Crystal & Space group & System & Method & Remark & Surface energy [J/m²] \\
\hline
orthorhombic KNaMg$_2$H$_2$F$_4$ & Cmmm, no. 65 & (110)-oriented surface & r²SCAN+rVV10 & - & 0.7 \\
rhombohedral RbKAs & R$\bar{3}$m, no. 166 & (01$\bar{1}$2)-oriented surface & r²SCAN & - & 0.3 \\
MoSi & P-6m2 & (11-21) surface & r²SCAN & - & 2.3 \\
tetragonal Zr$_4$N$_3$ & P4/mmm, no. 123 & (100)-oriented surface & PBEsol & - & 1.6 \\
tetragonal PtZn$_4$ & I4/m, no. 87 & (121)-oriented surface & r²SCAN & - & 1.0 \\
CaYZn4 & Immm & (121) surface & r²SCAN & - & 0.9 \\
triclinic KTlRe$_2$O$_8$ & P$\bar{1}$, no. 2 & (1$\bar{1}$0)-oriented surface & r²SCAN & - & 0.2 \\
cubic Mg$_3$Ag & Pm$\bar{3}$m, no. 221 & (221)-oriented surface & PBEsol & - & 0.8 \\
tetragonal Ta$_2$Os$_4$ZnSn & P4/mmm, no. 123 & (102)-oriented surface & r²SCAN & - & 2.8 \\
LaCu2Ga8 & I4/mmm & (100) surface & r²SCAN & - & 0.9 \\
monoclinic YZr$_2$TaO$_8$ & P2/c, no. 13 & (21$\bar{1}$)-oriented surface & r²SCAN & - & 0.9 \\
monoclinic Fe$_3$Ni$_3$B$_2$ & P2$_1$, no. 4 & (10$\bar{3}$)-oriented surface & r²SCAN & - & 2.5 \\
cubic ZrNb$_7$ & Im$\bar{3}$m, no. 229 & (110)-oriented surface & r²SCAN & - & 2.0 \\
Zr6ON2 & Pnnm & (112) surface & r²SCAN & - & 1.9 \\
rhombohedral Sc$_2$MgIr$_2$Sb$_2$ & R$\bar{3}$m, no. 166 & (0001)-oriented surface & r²SCAN & - & 0.8 \\
Hf2ZrInB4 & P3m1 & (0001) surface & r²SCAN & - & 1.7 \\
cubic CsRbTlAsTe$_3$ & P2$_1$3, no. 198 & (310)-oriented surface & r²SCAN+rVV10 & perhaps lowered by a distortion & 0.3 \\
NbRhGe & F-43m & (331) surface & r²SCAN & may be polar & 2.3 \\
tetragonal NaZn$_9$Ga$_2$ & I4$_1$/amd, no. 141 & (211)-oriented surface & r²SCAN & - & 0.8 \\
tetragonal PbLa$_{10}$S$_{16}$ & P$\bar{4}$, no. 81 & (110)-oriented surface, alternative termination & r²SCAN & - & 0.7 \\
orthorhombic ReRuOs & Cmcm, no. 63 & (010)-oriented surface & r²SCAN & - & 3.1 \\
cubic Mg$_4$P$_6$N$_{12}$S & I$\bar{4}$3m, no. 217 & (321)-oriented surface & r²SCAN & may be polar & 2.2 \\
cubic Ca$_6$CuSn$_2$N & Fm$\bar{3}$m, no. 225 & (111)-oriented surface & r²SCAN & may be polar & 0.7 \\
orthorhombic CsDy$_3$Se$_5$ & Pnma, no. 62 & (100)-oriented surface & r²SCAN+rVV10 & - & 0.6 \\
rhombohedral CdGa$_4$Sb$_4$Se & R3m, no. 160 & (11$\bar{2}$0)-oriented surface & r²SCAN+rVV10 & - & 0.6 \\
SrLaY3Ge3O13 & P63 & (21-30) surface & r²SCAN & - & 1.3 \\
CsGaSCl2 & Pnma & (010) surface & r²SCAN & - & 0.2 \\
hexagonal InO & P6$_3$/mmc, no. 194 & (10$\bar{1}$0)-oriented surface & r²SCAN & - & 0.6 \\
monoclinic SrGe$_7$N$_{10}$ & Pc, no. 7 & (100)-oriented surface & r²SCAN & - & 1.2 \\
cubic Ba$_4$ZnGa$_{12}$Ge$_4$P$_6$ & I$\bar{4}$3m, no. 217 & (100)-oriented surface & r²SCAN & - & 0.9 \\
cubic Li$_3$Cd & Pm$\bar{3}$m, no. 221 & (110)-oriented surface & r²SCAN & - & 0.6 \\
Ba2AgF8 & Immm & (112) surface & r²SCAN & - & 0.3 \\